5-layer stack of BN in Ab Bc Ab Ba Ab stacking, stacking written from the bottom layer up, anion sites capitalized
functional: r2SCAN+rVV10
vdW gap d_vdW between layers 1 and 2 from the bottom (atomic plane to atomic plane): 3.277 Å
vdW gap d_vdW between layers 2 and 3 from the bottom (atomic plane to atomic plane): 3.261 Å
vdW gap d_vdW between layers 3 and 4 from the bottom (atomic plane to atomic plane): 3.269 Å
vdW gap d_vdW between layers 4 and 5 from the bottom (atomic plane to atomic plane): 3.285 Å

AbA/CaC/AcA/CaC/AbA-stacked 5-layer WS₂, stacking written from the bottom layer up, anion sites capitalized
functional: optB86b-vdW
remark: not checked against measurements
vdW gap d_vdW between layers 1 and 2 from the bottom (atomic plane to atomic plane): 3.068 Å
vdW gap d_vdW between layers 2 and 3 from the bottom (atomic plane to atomic plane): 3.075 Å
vdW gap d_vdW between layers 3 and 4 from the bottom (atomic plane to atomic plane): 3.075 Å
vdW gap d_vdW between layers 4 and 5 from the bottom (atomic plane to atomic plane): 3.068 Å